* gallium(III) nitride (GaN): HSE06 (partly with r²SCAN force constants) + 3- and 4-phonon and isotope scattering (remark: not checked against measurements) average phonon scattering rate at 1 THz and 300 K 1.2 ns⁻¹, average phonon scattering rate at 1.5 THz and 300 K 2.2 ns⁻¹, average phonon scattering rate at 2 THz and 300 K 3.8 ns⁻¹, average phonon scattering rate at 3 THz and 300 K 12 ns⁻¹, average phonon scattering rate at 4 THz and 300 K 30 ns⁻¹, average phonon scattering rate at 6 THz and 300 K 29 ns⁻¹
* beta-silicon nitride: HSE06 (partly with r²SCAN force constants) + 3- and 4-phonon and isotope scattering (remark: not checked against measurements; this method makes the pure crystal's conductivity far too high) average phonon scattering rate at 2 THz and 300 K 6.1 ns⁻¹, average phonon scattering rate at 3 THz and 300 K 13 ns⁻¹, average phonon scattering rate at 4 THz and 300 K 17 ns⁻¹, average phonon scattering rate at 6 THz and 300 K 38 ns⁻¹, average phonon scattering rate at 8 THz and 300 K 53 ns⁻¹, average phonon scattering rate at 12 THz and 300 K 86 ns⁻¹
* wurtzite beryllia: PBEsol (partly with r²SCAN force constants) + 3- and 4-phonon and isotope scattering (remark: not checked against measurements) average phonon scattering rate at 3 THz and 300 K 13 ns⁻¹, average phonon scattering rate at 4 THz and 300 K 22 ns⁻¹, average phonon scattering rate at 6 THz and 300 K 50 ns⁻¹, average phonon scattering rate at 8 THz and 300 K 70 ns⁻¹, average phonon scattering rate at 12 THz and 300 K 74 ns⁻¹, average phonon scattering rate at 16 THz and 300 K 94 ns⁻¹
* α-Al2O3 (space group R-3c): r²SCAN + 3- and 4-phonon and isotope scattering (remark: not checked against measurements) average phonon scattering rate at 2 THz and 300 K 38 ns⁻¹, average phonon scattering rate at 3 THz and 300 K 80 ns⁻¹, average phonon scattering rate at 4 THz and 300 K 130 ns⁻¹, average phonon scattering rate at 6 THz and 300 K 260 ns⁻¹, average phonon scattering rate at 8 THz and 300 K 360 ns⁻¹, average phonon scattering rate at 12 THz and 300 K 350 ns⁻¹
* diamond-cubic Ge (space group Fd-3m): PBEsol (partly with r²SCAN force constants) + 3- and 4-phonon and isotope scattering (remark: not checked against measurements; the host's gap nearly or wholly closes in this functional) average phonon scattering rate at 0.5 THz and 300 K 0.78 ns⁻¹, average phonon scattering rate at 1 THz and 300 K 3.5 ns⁻¹, average phonon scattering rate at 1.5 THz and 300 K 12 ns⁻¹, average phonon scattering rate at 2 THz and 300 K 34 ns⁻¹, average phonon scattering rate at 3 THz and 300 K 80 ns⁻¹, average phonon scattering rate at 4 THz and 300 K 99 ns⁻¹
* gallium(III) phosphide (GaP): PBEsol (partly with r²SCAN force constants) + 3- and 4-phonon and isotope scattering (remark: not checked against measurements) average phonon scattering rate at 0.5 THz and 300 K 0.69 ns⁻¹, average phonon scattering rate at 1 THz and 300 K 3.6 ns⁻¹, average phonon scattering rate at 1.5 THz and 300 K 3.5 ns⁻¹, average phonon scattering rate at 2 THz and 300 K 5.6 ns⁻¹, average phonon scattering rate at 3 THz and 300 K 32 ns⁻¹